Calculated properties

| formula | system | functional | strain energy per atom [meV per atom] | mean in-plane normal stress in the tension-positive convention [GPa] |
|---|---|---|---|---|
| spinel CdIn<sub>2</sub>O<sub>4</sub> | (110) in-plane biaxial strain of +2% | vdW-DF-cx | 7.034 | 4.015 |